Task: estimate the r2SCAN, against HSE06's band edges result for Ni_Si in HP3-SiS₂.
Answer: donor ionization energy 3.69 eV, acceptor charge transition level referenced to the VBM 1.38 eV and depth of the defect's deepest level from the nearer band edge 1.62 eV

Task: estimate the r2SCAN+rVV10, against HSE06's band edges result for Tl_Mg in tetragonal MgCd₂ZnSe₄ (magnesium cadmium zinc selenide) (I4̄).
Answer: donor ionization energy 0.70 eV and depth of the defect's deepest level from the nearer band edge 0.70 eV

Task: estimate the a hydrogen-like model (on r2SCAN+rVV10's band mass) result for Mgᵢ in anti-Ruddlesden–Popper Bi₂Ca₄O (remark: a hydrogen-like estimate).
Answer: donor ionization energy 0.01 eV and depth of the defect's deepest level from the nearer band edge 0.02 eV

Q: What does r2SCAN, against HSE06's band edges give for Cr_In in tetragonal InAlP₂ (indium aluminum phosphide) (P4̄m2)?
A: The donor ionization energy is 1.76 eV, the acceptor charge transition level referenced to the VBM is 1.27 eV and the depth of the defect's deepest level from the nearer band edge is 1.00 eV.

Task: estimate the r2SCAN, against HSE06's band edges result for Fe_Y in rhombohedral La₃YO₆ (lanthanum yttrium oxide) (R3̄).
Answer: donor ionization energy 3.76 eV, acceptor charge transition level referenced to the VBM 3.59 eV and depth of the defect's deepest level from the nearer band edge 1.79 eV

Task: estimate the r2SCAN, against HSE06's band edges result for Cr_Al in tetragonal AgHg₂AlS₄ (silver mercury aluminum sulfide) (I4̄2m).
Answer: donor ionization energy 0.46 eV and depth of the defect's deepest level from the nearer band edge 0.46 eV

Task: estimate the r2SCAN, against HSE06's band edges result for Fᵢ in perovskite YLaO₃.
Answer: donor ionization energy 4.59 eV, depth of the defect's deepest level from the nearer band edge 1.72 eV and acceptor charge transition level referenced to the VBM 1.72 eV

Task: estimate the a hydrogen-like model (on r2SCAN+rVV10's band mass) result for Clᵢ in tetragonal SrSbSe₂F (P4/nmm) (remark: a hydrogen-like estimate).
Answer: donor ionization energy 0.00 eV and depth of the defect's deepest level from the nearer band edge 0.00 eV

Q: What does a hydrogen-like model (on r2SCAN's band mass) give for Naᵢ in monoclinic SnCdCu₂Se₃S (Cm) (remark: a hydrogen-like estimate)?
A: The donor ionization energy is 0.01 eV and the depth of the defect's deepest level from the nearer band edge is 0.01 eV.

Task: estimate the r2SCAN, against HSE06's band edges result for Coᵢ in orthorhombic Al₂SnO₅ (aluminum tin oxide) (Cmcm).
Answer: donor ionization energy 0.81 eV, acceptor charge transition level referenced to the VBM 4.74 eV and depth of the defect's deepest level from the nearer band edge 2.13 eV

Q: What does r2SCAN+rVV10, against HSE06's band edges give for interstitial Cl in MgHg2Cd2Se5 (I-4m2)?
A: The donor ionization energy is 0.25 eV, the acceptor charge transition level referenced to the VBM is 0.73 eV and the depth of the defect's deepest level from the nearer band edge is 0.25 eV.

Q: What does a hydrogen-like model (on r2SCAN+rVV10's band mass) give for interstitial Na in Cd7ZnTe8 (F-43m) (remark: a hydrogen-like estimate)?
A: The donor ionization energy is 0.01 eV and the depth of the defect's deepest level from the nearer band edge is 0.01 eV.

Q: What does r2SCAN, against HSE06's band edges give for Hᵢ in B3 AlP?
A: The donor ionization energy is 0.87 eV, the depth of the defect's deepest level from the nearer band edge is 0.87 eV, the acceptor charge transition level referenced to the VBM is 1.42 eV and the E_f(H_i⁺, EF = E_VBM) is 0.78 eV.

Task: estimate the r2SCAN, against HSE06's band edges result for Ag_Mg in tetragonal CdMgSi₂As₄ (I4̄).
Answer: donor ionization energy 1.71 eV, acceptor charge transition level referenced to the VBM 0.57 eV, depth of the defect's deepest level from the nearer band edge 0.57 eV, defect emission peak energy 1.21 eV and defect capture barrier Eb (classical) 3.51 eV

Q: What does r2SCAN, against HSE06's band edges give for Teᵢ in monoclinic Sn₂Be₂AsP₃ (C2)?
A: The donor ionization energy is 0.46 eV, the acceptor charge transition level referenced to the VBM is 1.28 eV and the depth of the defect's deepest level from the nearer band edge is 0.46 eV.

Q: What does r2SCAN, against HSE06's band edges give for interstitial S in Sr7W4O19 (C2/m)?
A: The donor ionization energy is 1.42 eV and the depth of the defect's deepest level from the nearer band edge is 1.42 eV.